Calculated properties

## ordered Mg₀.₇₅Cd₀.₂₅Te (P4̄3m), Pd dopant on a Mg site, an ordered alloy
r2SCAN+rVV10 results
remark: this charge state isn't settled
d_NN(Pd–Te) at q = +1: 2.67 Å
magnitude of the Pd displacement from its lattice site for defect charge +1: 0.01 Å
d_NN(Pd–Te) at q = 0: 2.68 Å
magnitude of the Pd displacement from its lattice site for defect charge 0: 0.16 Å